DFT results

Crystal & Space group & System & lab value & Method & Energy of formation [eV per atom] \\
\hline
YNI & C2/m, #12 & - & - & r2SCAN+rVV10 & -1.46 \\
potassium pyrosulphate (K$_{2}$S$_{2}$O$_{7}$) & Cm, #8 & - & K2S2O7 (C2/c): formation enthalpy = -475.4 kcal/mol & r²SCAN & -1.78 \\
CrF2 & I4/mmm & - & CrF2 (P21/c): formation enthalpy = -778 kJ/mol (298 K) & r²SCAN & -2.52 \\
ThRu$_{3}$C & Pm$\bar{3}$m, #221 & no spin & - & r²SCAN & -0.30 \\
U$_{2}$VN$_{3}$ & Immm, #71 & - & - & r²SCAN & -1.48 \\
AlB2-type uranium diboride & - & - & formation enthalpy = -39.3 kcal/mol (298 K) & PBE & -0.59 \\
Ca$_{3}$Al$_{2}$Ge$_{2}$ & Immm, #71 & - & - & PBE & -0.53 \\
MnI$_{2}$·2H$_{2}$O & Pmm2, #25 & - & MnI2(H2O)2 (phase not stated): formation enthalpy = -201.4 kcal/mol (298 K) & r2SCAN+rVV10 & -0.93 \\
cesium tetrafluoridobromate(III) (CsBrF$_{4}$) & P4/mmm, #123 & - & - & HSE06 & -1.63 \\
Mg$_{3}$Fe$_{9}$Cr$_{4}$O$_{24}$ & P1, #1 & - & - & r²SCAN & -1.98 \\
Cs$_{2}$Sn$_{2}$O$_{3}$ & Pnma, #62 & - & - & HSEsol & -1.47 \\
BaIn$_{4}$ & I4/mmm, #139 & - & - & r²SCAN & -0.51 \\
GaAlTe2 & P63mc & - & - & r2SCAN+D4 & -0.44 \\
Na$_{2}$In$_{3}$ & P4/m, #83 & - & - & r²SCAN & -0.16 \\
Tl$_{3}$CoCl$_{5}$ & I4/mcm, #140 & - & - & PBE & -0.93 \\
La$_{6}$Ru$_{3}$I$_{2}$ & P$\bar{3}$m1, #164 & - & - & r2SCAN+rVV10 & -0.69 \\